At the DFT (PBEsol) level, a (31-3)-oriented eta2-CuAl surface shows a work function φ of 4.6 eV.

At the r2SCAN meta-GGA level, triclinic InWO4 (space group P-1) shows a rigidity modulus of 17 GPa and a tensile modulus of 43 GPa.

At the r2SCAN meta-GGA level, Cu3In2GaSe6 (space group C2) shows a net spin moment of 0.0 μB/atom.

At the DD-RSH-CAM with spin-orbit coupling level, LiCdBO3 (space group P-1) shows a computed band gap E_g of 6.2 eV.

At the r2SCAN+rVV10 level, tetragonal Be2SnSiAs4 (space group I-4) shows a {001} Wulff area fraction of 0.8 %.

According to r2SCAN meta-GGA, BaSi2O2N2 (space group Pbcn) has a net spin moment of 0.0 μB/atom.

At the r2SCAN+rVV10 level, the (100) surface of stibnite Sb2S3 (space group Pnma) shows a surface energy of 0.2 J/m².

At the r2SCAN meta-GGA level, NaMnAs (space group P4/nmm) shows a net spin moment of 0.0 μB/atom.

At the r2SCAN meta-GGA level, orthorhombic Mg2TaN3 (space group Cmc21) shows a V/N of 13 Å3/atom.

According to r2SCAN+rVV10, monoclinic CuAl31Bi16P16 (space group C2) has a density ρ of 4.87 g/cm3, a formation energy ΔE_cp relative to the most competing phases of 103 meV per atom and a crystal binding energy relative to isolated atoms of 3.67 eV per atom.

According to r2SCAN meta-GGA, Sr2La2O5 (space group Cmce) has a clamped-ion permittivity ε_∞ computed with the r2SCAN functional of 4.24.

According to r2SCANh, monoclinic PbMg7Zn16S24 (space group Pm) has an E_form of -1.2 eV per atom.